- In2GaN3 (P3m1): LAK calculated smallest valence-to-conduction band gap at the same k-point 0.595 eV